transition-state theory on rev-vdW-DF2//r2SCAN+rVV10 (no better than guessing on published processes) predicts that the initial uptake of bis(cyclopentadienyl)dihydridomolybdenum after the inhibitor acetylacetone (enol) (100 Pa; a full layer wherever it stays) on bare Mo(110) vs. a-SiO<sub>2</sub> (4.1 OH/nm²) (precursor gas at 10 Pa) (remark: this method missed its lab check on sticking probabilities; first steps on ideal surfaces, not a film's selectivity; one patch of a glass that a learned potential made; the slab has a lower form; this approach missed its lab check on selectivity; uptake on Mo(110) may be too high; uptake on SiO2 may be too high) has an orders of magnitude by which uptake on Mo(110) is faster than on SiO<sub>2</sub> at 350 °C of -23.8.